r²SCAN predicts that rhombohedral Hf2Ru3Sb2 (R3m, rhombohedral) has an E_hull of 0.0 meV atom⁻¹, an E_coh of 5.92 eV/atom, a mass density of 11.85 g/cc and a formation energy per atom including spin-orbit coupling of -0.669 eV/atom.